Simulation summary

monoclinic CdZn<sub>3</sub>S<sub>3</sub>Se [Pm], +1% biaxial strain in the (001) plane by PET-MAD-S 1.6 (machine-learned potential) => strain energy 1.499 meV per atom, ⟨σ<sub>∥</sub>⟩ (tension positive) 1.099 GPa